Simulation summary

| compound | case | method | remark | result |
|---|---|---|---|---|
| O-bound (ethylcyclopentadienyl)ruthenium fragment from the reaction of (EtCp)2Ru with surface O-H (byproduct EtCpH) on amorphous Al2O3 having 7.2 OH per nm² | reaction Ru(EtCp)* + H2 → RuH(EtCp)* + H* (with that H on an atom that held the fragment), 1.11 nm² surface unit cell, gas-phase pressure of 10 Pa | transition-state theory on rev-vdW-DF2//r²SCAN+rVV10 | not checked against measurements; one patch of a glass that a learned potential made; the slab has a lower form | lg(k_rev/s⁻¹), T = 250 °C 10.1 |
| Nb(110) at a terrace loading of 3.3 Cl/nm² | etch step *NbCl3 + *Cl → NbCl4(g) (the Nb is an adatom, and takes Cl from the terrace), A = 1.23 nm² per surface cell | RPBE//r²SCAN+rVV10 | not checked against measurements | energy of reaction to the adsorbed products, desorption energy not included 0.19 eV |